Simulation summary

compound & space group & case & theory & remark & result \\
\hline
La$_3$Pd$_2$Ag & #167 & - & DFT (r2SCAN) & - & near-Fermi-level density of states (DOS, window half-width ≈ 0.4 eV) 0.873 states/eV per atom \\
Tl$_2$HSBr & #11 & - & DFT-PBEsol & - & lowest zone-centre optic mode frequency (negative when imaginary) 25.47 cm-1 \\
Zr$_5$C$_4$ & #166 & - & hybrid DFT (HSE06) & doubtful: it includes the strain energy of another functional's geometry & enthalpy of formation -0.93 eV/atom \\
CrTiHfN$_3$ & #156 & (11$\bar{2}$0) slab, film thickness 6.1 Å & hybrid DFT (HSE06) & not the ground state & maximum atom-resolved spin moment 2.636 μ_B \\